1. gaseous TiCpCl, name: chloro(cyclopentadienyl)titanium: ωB97X-D3(BJ) Hirshfeld atomic charge of Ti 0.38 e, Hirshfeld (stockholder) charge of coordinated cyclopentadienyl -0.08 e, Hirshfeld atomic charge of Cl -0.30 e, Hirshfeld ρ_s(Ti) 1.81, Hirshfeld spin population on the Cp ligand 0.17, Hirshfeld ρ_s(Cl) 0.03
2. gaseous TiPhCl3⁺, doublet, cation of: trichloro(phenyl)titanium: ωB97X-D3(BJ) Hirshfeld atomic charge of Ti 0.48 e, Hirshfeld charge on the phenyl ligand 0.63 e, partial charge per Cl atom (Hirshfeld) -0.04 e, Hirshfeld ρ_s(Ti) 0.04, Hirshfeld spin population on the phenyl ligand 0.92, Hirshfeld spin density on each chlorine atom 0.03
3. gaseous TiCl4(NH3), name: amminetetrachlorotitanium: ωB97X-D3(BJ) Hirshfeld atomic charge of Ti 0.39 e, min. signed Hirshfeld charge on one Cl atom -0.16 e, most positive Hirshfeld charge on a single Cl atom -0.15 e, partial charge carried by the NH₃ ligand in the Hirshfeld scheme 0.25 e
4. gaseous TiCl3(O2CH)⁻, doublet, anion of: trichloro(formato)titanium: ωB97X-D3(BJ) Hirshfeld atomic charge of Ti 0.32 e, min. signed Hirshfeld charge on one Cl atom -0.34 e, most positive Hirshfeld charge on a single Cl atom -0.32 e, Hirshfeld charge on the formato ligand -0.34 e, Hirshfeld ρ_s(Ti) 0.90, lowest spin population on an individual chlorine atom from Hirshfeld analysis 0.02
5. gaseous TiCpMe3, name: (cyclopentadienyl)trimethyltitanium: ωB97X-D3(BJ) Hirshfeld atomic charge of Ti 0.44 e, Hirshfeld (stockholder) charge of coordinated cyclopentadienyl 0.04 e, Hirshfeld charge on each CH3 ligand -0.16 e
6. gaseous TiMeCl, name: chloro(methyl)titanium: ωB97X-D3(BJ) Hirshfeld atomic charge of Ti 0.50 e, Hirshfeld fragment charge of the CH3 ligand -0.23 e, Hirshfeld atomic charge of Cl -0.27 e, Hirshfeld ρ_s(Ti) 1.96, methyl Hirshfeld spin population 0.02, Hirshfeld ρ_s(Cl) 0.02
7. gaseous TiCl4(PH3)⁻, doublet, anion of: tetrachloro(phosphine)titanium: ωB97X-D3(BJ) Hirshfeld atomic charge of Ti 0.19 e, min. signed Hirshfeld charge on one Cl atom -0.35 e, most positive Hirshfeld charge on a single Cl atom -0.32 e, Hirshfeld charge of the phosphine ligand 0.10 e, Hirshfeld ρ_s(Ti) 0.89, Hirshfeld spin density on each chlorine atom 0.03
8. gaseous TiCl(OH)2, name: chlorodihydroxotitanium: ωB97X-D3(BJ) Hirshfeld atomic charge of Ti 0.59 e, Hirshfeld atomic charge of Cl -0.24 e, partial charge per OH ligand by Hirshfeld partitioning -0.17 e, Hirshfeld ρ_s(Ti) 0.99, Hirshfeld ρ_s(Cl) 0.01, spin population of each hydroxido ligand (Hirshfeld) 0.00
9. gaseous TiCl3(OCH2CF3), name: trichloro(2,2,2-trifluoroethoxo)titanium: ωB97X-D3(BJ) Hirshfeld atomic charge of Ti 0.49 e, partial charge per Cl atom (Hirshfeld) -0.13 e, Hirshfeld charge on the 2,2,2-trifluoroethoxo ligand -0.08 e
10. gaseous TiCl3(OPh)⁺, doublet, cation of: trichloro(phenoxo)titanium: ωB97X-D3(BJ) Hirshfeld atomic charge of Ti 0.53 e, min. signed Hirshfeld charge on one Cl atom -0.06 e, most positive Hirshfeld charge on a single Cl atom -0.04 e, Hirshfeld charge on the phenoxo ligand 0.60 e, Hirshfeld ρ_s(Ti) 0.01, lowest spin population on an individual chlorine atom from Hirshfeld analysis 0.00
11. gaseous Ti(MeCp)Br3, name: tribromo(methylcyclopentadienyl)titanium: ωB97X-D3(BJ) Hirshfeld atomic charge of Ti 0.28 e, total Hirshfeld charge of the CH₃C₅H₄ fragment 0.19 e, partial charge per Br atom (Hirshfeld) -0.16 e
12. gaseous TiCp(OMe)2, name: (cyclopentadienyl)dimethoxotitanium: ωB97X-D3(BJ) Hirshfeld atomic charge of Ti 0.45 e, Hirshfeld (stockholder) charge of coordinated cyclopentadienyl -0.03 e, Hirshfeld charge on each methoxy ligand -0.21 e, Hirshfeld ρ_s(Ti) 0.93, Hirshfeld spin population on the Cp ligand 0.07, Hirshfeld spin population ρ_s of each OCH₃ ligand 0
13. gaseous Ti(OEt)3⁻, singlet, anion of: triethoxotitanium: ωB97X-D3(BJ) Hirshfeld atomic charge of Ti 0.11 e, least positive Hirshfeld charge on one ethoxo ligand -0.38 e, most positive Hirshfeld charge on one ethoxo ligand -0.36 e
14. gaseous TiS⁺, doublet, cation of: titanium monosulfide: ωB97X-D3(BJ) Hirshfeld atomic charge of Ti 1.09 e, Hirshfeld atomic charge of S -0.09 e, Hirshfeld ρ_s(Ti) 1.23, Hirshfeld ρ_s(S) -0.23
15. gaseous TiCl(OH)3⁻, doublet, anion of: chlorotrihydroxotitanium: ωB97X-D3(BJ) Hirshfeld atomic charge of Ti 0.38 e, Hirshfeld atomic charge of Cl -0.43 e, lowest Hirshfeld group charge among the hydroxyl ligands -0.35 e, maximum OH ligand charge (Hirshfeld) -0.30 e, Hirshfeld ρ_s(Ti) 0.91, Hirshfeld ρ_s(Cl) 0.04
16. gaseous TiCpH3⁻, doublet, anion of: (cyclopentadienyl)trihydridotitanium: ωB97X-D3(BJ) Hirshfeld atomic charge of Ti 0.06 e, Hirshfeld (stockholder) charge of coordinated cyclopentadienyl -0.33 e, q_min (Hirshfeld, one terminal H on central Ti) -0.26 e, max. Hirshfeld charge per terminal H on central Ti -0.23 e, Hirshfeld ρ_s(Ti) 0.91, Hirshfeld spin population on the Cp ligand 0.08
17. gaseous TiH2F2⁻, doublet, anion of: difluorodihydridotitanium: ωB97X-D3(BJ) Hirshfeld atomic charge of Ti 0.19 e, partial charge per H atom (Hirshfeld) -0.25 e, partial charge per F atom (Hirshfeld) -0.34 e, Hirshfeld ρ_s(Ti) 0.95, Hirshfeld spin density on each hydrogen atom 0.02, Hirshfeld spin density on each fluorine atom 0.01
18. gaseous Ti(MeCp)Cl3, name: trichloro(methylcyclopentadienyl)titanium: ωB97X-D3(BJ) Hirshfeld atomic charge of Ti 0.35 e, total Hirshfeld charge of the CH₃C₅H₄ fragment 0.19 e, partial charge per Cl atom (Hirshfeld) -0.18 e
19. gaseous TiH2⁻, quartet, anion of: titanium dihydride: ωB97X-D3(BJ) (remark: a ground state's spin is unsure) Hirshfeld atomic charge of Ti -0.41 e, partial charge per H atom (Hirshfeld) -0.29 e, Hirshfeld ρ_s(Ti) 2.92, Hirshfeld spin density on each hydrogen atom 0.04